Calculated properties

PBE0-D3(BJ)/SMD//B3LYP-D4 gives the aqueous cleavage of the Si-Si bond of Si(OSiH3)(SiH3)(OH)-SiH3 (a cluster model of silicon with oxygen) by OH⁻ (with 3 extra explicit water molecules and 1 M etchant, via an associative route) (remark: this method missed its lab check) a Gibbs energy of the product complex relative to the separated reactants (25 °C) of -106.9 kJ/mol. PBE0-D3(BJ)/SMD//B3LYP-D4 predicts that the aqueous cleavage of the Ge-O bond of GeCl3-OGeH3 (a cluster model of GeO2) by HCl (3 further explicit waters, etchant at 1 mol/L, its parts already together, associative path) (remark: this method missed its lab check) has a Gibbs energy of the product complex relative to the separated reactants (25 °C) of 31.7 kJ/mol. LC-ωPBE-D3(BJ)/SMD//B3LYP-D4 gives Si–O bond cleavage in SiF₃-OSiH₃ (a cluster model of SiO₂) by H₃PO₄ in aqueous solution (with 3 extra explicit water molecules and 1 M etchant, via an associative route) (remark: this method missed its lab check) a Gibbs energy of the product complex relative to the separated reactants (25 °C) of 25.8 kJ/mol. ωB97M-V/C-PCM//B3LYP-D4 predicts that Si–O bond scission by H₃PO₄(aq) at Si(OH)₂-O in the Si(OH)₂O(SiH₂O)₂ ring model of strained SiO₂ (with 3 extra explicit water molecules and 1 M etchant, via an associative route) (remark: this method missed its lab check) has a Gibbs energy of the product complex relative to the separated reactants (25 °C) of 5.0 kJ/mol. LC-ωPBE-D3(BJ)/SMD//B3LYP-D4 predicts that the aqueous cleavage of the In-O bond of In(OH)2(H2O)-OGa(OH)2(H2O) (a cluster model of an oxide of In, Ga, Zn or Sn, such as IGZO or ITO) by H3PO4 (with 3 extra explicit water molecules and 1 M etchant, route where the new group first attaches to the metal) (remark: this method missed its lab check; includes the metal's uptake of water; the metal may hold too few waters; forms with a further bridge, which can be much lower, were left out) has a Gibbs energy of the product complex relative to the separated reactants (25 °C) of -54.9 kJ/mol. ωB97M-V/SMD//B3LYP-D4 gives the aqueous cleavage of the Si-N bond of Si(NH2)3-NH2 (a cluster model of silicon nitride) by HF2⁻ with NH4⁺ (3 further explicit waters, etchant at 1 mol/L, its parts already together, associative path) (remark: this method missed its lab check) a Gibbs energy of the product complex relative to the separated reactants (25 °C) of -83.5 kJ/mol. r²SCAN-D4/SMD//B3LYP-D4 predicts that borosilicate glass B-O scission by H₂SO₄ (aqueous, cluster model B(OH)₂-OSi(OH)₃) (with 3 extra water molecules treated explicitly, 1 mol L⁻¹ preassembled etchant, via an associative pathway) (remark: this method missed its lab check) has a Gibbs energy of the product complex relative to the separated reactants (25 °C) of 29.9 kJ/mol. r²SCAN-D4/SMD//B3LYP-D4 predicts that the aqueous cleavage of the Si-N bond of Si(NH2)2(OH)-NHSiH3 (a cluster model of silicon nitride) by H3PO4 (3 further explicit waters, etchant at 1 mol/L, associative path) (remark: this method missed its lab check) has a Gibbs energy of the product complex relative to the separated reactants (25 °C) of -102.7 kJ/mol. ωB97M-V/C-PCM//B3LYP-D4 predicts that the aqueous cleavage of the Si-N bond of Si(NH2)2(OH)-NH2 (a cluster model of silicon nitride) by F⁻ (3 further explicit waters, etchant at 1 mol/L, associative path) (remark: this method missed its lab check) has a Gibbs energy of the product complex relative to the separated reactants (25 °C) of -1.7 kJ/mol. ωB97M-V/SMD//B3LYP-D4 predicts that aqueous Si-O scission with the HF/H₃O⁺ pair as the etchant (SiF₃-OSiH₃ cluster for SiO₂) (with 3 extra water molecules treated explicitly, 1 mol L⁻¹ preassembled etchant, via an associative pathway) (remark: this method missed its lab check) has a Gibbs energy of the product complex relative to the separated reactants (25 °C) of 29.9 kJ/mol. ωB97M-V/C-PCM//B3LYP-D4 gives the aqueous cleavage of the Si-N bond of Si(NH2)3-NHSi(CH3)3 (a cluster model of SiCN) by HF with H3O⁺ (3 further explicit waters, etchant at 1 mol/L, its parts already together, associative path) (remark: this method missed its lab check) a Gibbs energy of the product complex relative to the separated reactants (25 °C) of -201.7 kJ/mol. ωB97M-V/SMD//B3LYP-D4 gives the aqueous cleavage of the Zn-O bond of Zn(OH)(H2O)2-OGa(OH)2(H2O) (a cluster model of an oxide of In, Ga, Zn or Sn, such as IGZO or ITO) by HF2⁻ (3 further explicit waters, etchant at 1 mol/L, a path on which the metal first binds the new group) (remark: this method missed its lab check; includes the metal's uptake of water; the metal may hold too few waters; forms with a further bridge, which can be much lower, were left out) a Gibbs energy of the product complex relative to the separated reactants (25 °C) of -13.4 kJ/mol. LC-ωPBE-D3(BJ)/SMD//B3LYP-D4 gives the Si-N cleavage reaction in silicon nitride wet etching by aqueous HF₂⁻ (model cluster SiF₃-NHSiH₃) (with 3 extra explicit water molecules and 1 M etchant, via an associative route) (remark: this method missed its lab check) a Gibbs energy of the product complex relative to the separated reactants (25 °C) of -73.6 kJ/mol. PBE0-D3(BJ)/SMD//B3LYP-D4 predicts that the aqueous cleavage of the Si-N bond of Si(NHSiH3)2F-NHSiH3 (a cluster model of silicon nitride) by water (helped by NH3) (3 further explicit waters, etchant at 1 mol/L, associative path) (remark: this method missed its lab check) has a Gibbs energy of the product complex relative to the separated reactants (25 °C) of -10.8 kJ/mol. LC-ωPBE-D3(BJ)/SMD//B3LYP-D4 predicts that the aqueous cleavage of the Si-O bond of SiF2-O in the ring SiF2O(SiH2O)4 (a cluster model of SiO2) by F⁻ (3 further explicit waters, etchant at 1 mol/L, associative path) (remark: this method missed its lab check) has a Gibbs energy of the product complex relative to the separated reactants (25 °C) of 0.6 kJ/mol. ωB97M-V/C-PCM//B3LYP-D4 predicts that aqueous-phase scission of the indium–nitrogen bond in In(OH)₂(H₂O)-NHIn(OH)₂(H₂O) (a molecular model for InN) by the HF₂⁻ ion (with 3 extra explicit water molecules and 1 M etchant, route where the new group first attaches to the metal) (remark: this method missed its lab check; includes the metal's uptake of water; the metal may hold too few waters; forms with a further bridge, which can be much lower, were left out) has a Gibbs energy of the product complex relative to the separated reactants (25 °C) of -74.7 kJ/mol.